Within r2SCAN, TiCoPtAl (R3m, no. 160) is found to have a calculated largest gap near E_F of 0.224 eV and a calculated gap between the highest occupied and lowest unoccupied levels of 0.224 eV.
the NbW (110) surface (Amm2, no. 38) (film thickness 7.8 Å) was studied in r2SCAN, where its ⟨d_NN⟩ equals 2.628 angstrom, its slab thickness d between the centres of the outermost atoms equals 6.407 angstrom and its shortest interatomic contact equals 2.529 angstrom.
ordered K₂.₅Li₀.₅Sb (R-3m, no. 166) was studied in HISS, where its calculated direct gap E_g,dir equals 1.466 eV.
Within LDA, Au_Ni in Pt₃Ni₂CuAl₆ (P2/m, no. 10) (substituted fraction x = 1/4) is found to have an average DOS within approximately ±0.4 eV of the Fermi level of 0.301 states/eV per atom.
Within r²SCAN+SOC, V_Ge[0] in BaRuIrGe₂ (I-4m2, no. 119) (25-atom supercell) is found to have an average DOS within approximately ±0.4 eV of the Fermi level of 0.478 states/eV per atom.
Within r²SCAN+rVV10+SOC, Al_Au in Y₇Au₂Te₂ (Imm2, no. 44) (substituted fraction x = 1/6) is found to have an average DOS within approximately ±0.4 eV of the Fermi level of 0.848 states/eV per atom.
Within r2SCAN, S_Cl (site 2 of 2) in RbCl (R3m, no. 160) (with 12.5% sulfur) (remark: doubtful: differences from other cells or methods may come from unequal k-meshes, smearings or other settings) is found to have a largest single-site spin moment (m_max) of 0.866 Bohr magnetons.
Within PBEsol, Sc₆SnGeN (F-43m, no. 216) is found to have an enthalpy of formation of -0.9 eV atom⁻¹.
V_Ru[0] (site 4 of 4) in TaRu₂RhAl₂ (P4mm, no. 99) (pure-element reservoirs, 48-atom supercell) was studied in PBEsol (remark: doubtful), where its defect formation enthalpy ΔH_f equals 1.5 eV.
the MgCd₂SSe₂ (010) surface (Cmc2₁, no. 36) (film thickness 3.6 Å) was studied in PBEsol+D3 (remark: doubtful: it includes the strain energy of another functional's geometry), where its surface energy equals 0.5 J/m2.
Within HSE06, V_Se[0] (next to 2 Mg and 4 Pb) in MgPbSe₂ (P-1, no. 2) (pure-element reservoirs, 32-atom supercell) (remark: doubtful: it includes the strain energy of another functional's geometry) is found to have a defect formation enthalpy ΔH_f of 2.6 eV.
Within PBEsol, Cd substituting for Ag in SrPtAgGa2 (Cmme) (1 in 6) is found to have an average DOS within approximately ±0.4 eV of the Fermi level of 0.510 states/eV per atom.